According to Boltzmann equation in r2SCAN+rVV10, ordered CdTe₀.₂₅S₀.₇₅ [R3m, no. 160] has an off-diagonal share of the lattice thermal conductivity at room temperature from r2SCAN Boltzmann transport of 2.68 %, a κ_L anisotropy (max/min) at room temperature from the r²SCAN phonon BTE of 1.58, a smallest eigenvalue of the κ_L tensor at room temperature (r2SCAN-BTE) of 2.70 W m⁻¹ K⁻¹, an average relative linewidth ⟨Γ/ω⟩ at room temperature from the r2SCAN phonon Boltzmann equation of 1.80 % and a r²SCAN+rVV10 κ_l,avg at room temperature of 3.74 W m⁻¹ K⁻¹.

According to r2SCAN with independent particles and HSE06's gap, at long wavelengths, MgHfN₂ [I4₁/amd, no. 141] has an independent-particle birefringence Δn in the long-wavelength limit of 0.033 and a n(0) (IPA) of 2.62.

According to r2SCAN, ZrGe₂ [Cmcm, no. 63] has a r2SCAN resistivity of a square wire of width 8 nm at room temperature, including any spin-orbit correction of 41.2 μΩ cm, an electron transport relaxation time τ_tr at room temperature (Drude model, r2SCAN, incl. any SOC correction) of 14.3 fs, a Ziman resistivity ρ_e-ph at T = 77 K (r²SCAN plus SOC correction, if any) of 3.52 μΩ cm, a plasma frequency (r2SCAN, with any SOC correction) of 3.57 eV, a temperature coefficient of resistivity (TCR) due to electron-phonon scattering at room temperature of 0.371 % per K and a ratio of worst-direction to best-direction resistivity in r2SCAN, after any SOC correction of 3.79.

According to r2SCAN+rVV10, CoTi₆N₄ [Cmcm, no. 63] has an E_f of -1.60 eV/atom.

According to r2SCAN, Mn5Si3-type Y₅Si₃ has a ρ_calc of 4.43 g/cm3, an energy relative to the most stable decomposition products of -56 meV per atom, a cohesive energy E_c of 5.12 eV/atom and a total DOS at the Fermi energy of 0.51 per eV per atom. As measured, it has a density of 4.514 g/cm³ (X-ray).

At the r2SCAN level, RbCaF₃ [Pnma, no. 62] shows a magnetization M of 0.00 μ_B/atom.

According to Boltzmann equation in r2SCAN+U, TiGe₂O₆ [P4₂/mnm, no. 136] (temperature: 300) has an average lattice thermal conductivity at room temperature from the Boltzmann transport equation with r2SCAN+U of 19.55 W m⁻¹ K⁻¹, a lattice thermal conductivity along the least conductive direction at room temperature (BTE, r2SCAN+U) of 17.85 W m⁻¹ K⁻¹, a lattice thermal conductivity anisotropy κ_max/κ_min at room temperature (r2SCAN+U, BTE) of 1.29, a r2SCAN+U BTE mode-averaged phonon linewidth normalized by frequency at room temperature of 1.49 % and a relative contribution of phonon coherences to the lattice thermal conductivity at room temperature (BTE, r2SCAN+U) of 3.60 %.

At the HSE06 level, AgZnInTe₃ [I4̄2d, no. 122] shows a calculated E_g^dir of 1.21 eV.

According to r2SCAN, InCr(BO₃)₂ [R3̄, no. 148] (remark: the magnetic order is undecided) has a maximum local moment m_max of 2.46 μ_B, a J_s of 0.37 T and a min(E_non-FM) − E_FM of 0.0 meV per magnetic atom.

At the Boltzmann equation in PET-OMat, on a structure that the potential relaxed and DFT didn't level, Ho₂O₂S [P3̄m1, no. 164] (temperature: 300) shows a directionally averaged lattice contribution to the thermal conductivity at room temperature (MLFF + BTE) of 12.90 W m⁻¹ K⁻¹, a κ_ph at room temperature along the most thermally conductive direction, from the BTE using a machine learning potential (MLP) of 15.08 W m⁻¹ K⁻¹, a MLIP-BTE phonon thermal conductivity at room temperature, minimised over all directions of 8.52 W m⁻¹ K⁻¹, a MLIP-based Boltzmann-transport lattice thermal conductivity anisotropy (highest/lowest direction) at room temperature of 1.77, a Tr(κ_L)/3 of the isotope-pure crystal at room temperature from the phonon Boltzmann equation with an ML interatomic potential of 12.93 W m⁻¹ K⁻¹ and a mean ratio of phonon linewidth to phonon frequency at room temperature from the Boltzmann equation with MLIP force constants of 1.27 %.

At the HSE06 level, spinel ZnSc₂S₄ shows a volume of 20.7 Å^3/atom.

According to r2SCAN, CuGeAsTe [Pmn2₁, no. 31] has a bulk elastic modulus of 63 GPa.

According to r2SCAN, diamond cubic Si [Fd-3m] (temperature: 300) has a lattice thermal conductivity along the c axis at room temperature (BTE, r2SCAN) of 162.91 W m⁻¹ K⁻¹. As measured, it has a thermal conductivity of 150 W/(m K) (diamond cubic, 300 K).

At the r2SCAN level, ScCuCd₂ [I4/mmm, no. 139] shows a lowest principal value of ρ_e-ph at room temperature from r2SCAN with any correction for spin-orbit interaction of 21.47 μΩ cm.

According to the Boltzmann equation for a metal (on r2SCAN's electron-phonon coupling, with PBEsol's spin-orbit correction), InHf3N2 [P63/mmc] has a r2SCAN electron mean free path at room temperature, including any spin-orbit correction of 3.6 nm, an intrinsic (phonon-limited) resistivity ρ_e-ph at room temperature (r²SCAN plus SOC correction, if any) of 67.57 μΩ cm, a r2SCAN resistivity of a square wire of width 8 nm at room temperature, including any spin-orbit correction of 87.6 μΩ cm, an electron transport relaxation time τ_tr at room temperature (Drude model, r2SCAN, incl. any SOC correction) of 8.7 fs, a ratio of worst-direction to best-direction resistivity in r2SCAN, after any SOC correction of 1.08 and a lowest principal value of ρ_e-ph at room temperature from r2SCAN with any correction for spin-orbit interaction of 65.90 μΩ cm.

According to AMSET without the carriers' screening of phonons (r2SCAN's bands fitted to HSE06's, with spin-orbit coupling), CsNaTe [P4/nmm, no. 129] has an AMSET-calculated hole mobility μ_h at 600 K of 2 cm² V⁻¹ s⁻¹, an AMSET power factor S²σ at optimal hole doping at 600 K of 0.9 μW/(cm K²), an AMSET thermopower at 600 K for 10¹⁹ cm⁻³ hole doping of 363 μV/K, a p-type zT_max at 600 K for an assumed κ_lat of 0.05, a second-best-axis μ_p at 600 K computed with AMSET of 3 cm² V⁻¹ s⁻¹ and an intrinsic hole–polar-phonon scattering rate at 600 K of 630.2 per ps.